We ran DFT-PBEsol on CoPtSi2 (010) (Pmc21, No. 26) (t_film = 5.9 Å) and found that its average nearest-neighbor distance is 2.274 Å, its height difference between the highest and lowest nuclei in the film is 4.644 Å and its minimum atomic pair distance r_min is 2.243 Å.

When a sheet of Hf2PS2Cl (Pm) (1 layer) is calculated with PBE+D3(BJ), the average nearest-neighbor distance is 2.534 Å, the out-of-plane distance between the outermost atoms is 3.004 Å, the unit-cell edge length a is 3.649 Å and the cell length b is 6.337 Å.

We ran DFT-PBEsol on CoNi2Pt3 (110) (P4/mmm, No. 123) (t_film = 7.5 Å) and found that its average nearest-neighbor distance is 2.540 Å, its height difference between the highest and lowest nuclei in the film is 5.625 Å and its minimum atomic pair distance r_min is 2.514 Å.

When hcp Cu (0001) (P63/mmc, No. 194) (t_film = 6.2 Å) is calculated with DFT-PBEsol, the average nearest-neighbor distance is 2.507 Å, the height difference between the highest and lowest nuclei in the film is 4.087 Å and the minimum atomic pair distance r_min is 2.507 Å.

We ran DFT-PBEsol on Co3Fe (001) (C2/c, No. 15) (t_film = 6.1 Å) and found that its average nearest-neighbor distance is 2.423 Å, its height difference between the highest and lowest nuclei in the film is 4.108 Å and its minimum atomic pair distance r_min is 2.406 Å.

We ran DFT-r2SCAN on α-B2Mo (11-20) (t_film = 4.5 Å) and found that its average nearest-neighbor distance is 1.939 Å, its height difference between the highest and lowest nuclei in the film is 3.091 Å and its minimum atomic pair distance r_min is 1.721 Å.

We ran DFT-PBE on the (10-10) surface of hexagonal FeGe (P6/mmm) (10.0 Å film) and found that its average nearest-neighbor distance is 2.430 Å, its height difference between the highest and lowest nuclei in the film is 8.670 Å and its minimum atomic pair distance r_min is 2.371 Å.

We ran DFT-PBEsol on GeO4Si (100) (Pmn21, No. 31) (t_film = 5.6 Å) and found that its average nearest-neighbor distance is 1.725 Å, its height difference between the highest and lowest nuclei in the film is 5.950 Å and its minimum atomic pair distance r_min is 1.680 Å.

When NiSiTi (100) (P4/nmm, No. 129) (t_film = 5.4 Å) is calculated with DFT-PBE, the average nearest-neighbor distance is 2.391 Å, the height difference between the highest and lowest nuclei in the film is 3.794 Å and the minimum atomic pair distance r_min is 2.299 Å.

When antifluorite Li2O (111) (t_film = 13.2 Å) is calculated with DFT-PBEsol, the average nearest-neighbor distance is 1.978 Å, the height difference between the highest and lowest nuclei in the film is 11.83 Å and the minimum atomic pair distance r_min is 1.969 Å.

When the (0001) surface of LuF3 (P-3c1) (3.4 Å film) is calculated with DFT-PBEsol, the average nearest-neighbor distance is 2.232 Å, the height difference between the highest and lowest nuclei in the film is 2.206 Å and the minimum atomic pair distance r_min is 2.187 Å.

When the (10-10) surface of wurtzite GaSb (P63mc) (7.5 Å film) is calculated with DFT-PBEsol, the average nearest-neighbor distance is 2.611 Å, the height difference between the highest and lowest nuclei in the film is 5.581 Å and the minimum atomic pair distance r_min is 2.578 Å.

We ran DFT (LDA) on the (10-10) surface of LiAuSn2 (P-3m1) (3.7 Å film) and found that its average nearest-neighbor distance is 2.623 Å, its height difference between the highest and lowest nuclei in the film is 1.548 Å and its minimum atomic pair distance r_min is 2.620 Å.

We ran DFT-PBE on O4RuV (010) (Cmmm, No. 65) (t_film = 6.7 Å) and found that its average nearest-neighbor distance is 1.845 Å, its height difference between the highest and lowest nuclei in the film is 6.524 Å and its minimum atomic pair distance r_min is 1.710 Å.

When the (101) surface of TlGaTe2 (I4/mcm) (5.3 Å film) is calculated with DFT-PBEsol, the average nearest-neighbor distance is 2.790 Å, the height difference between the highest and lowest nuclei in the film is 3.231 Å and the minimum atomic pair distance r_min is 2.637 Å.

When a (10-10) film of Ta2WN3 (about 9 Å thick (on the ordered crystal's own axes), with As for the outermost N) is calculated with DFT-PBEsol, the average nearest-neighbor distance is 2.152 Å, the out-of-plane distance between the outermost atoms is 9.783 Å and the substituent–host NN distance in the slab is 2.636 Å.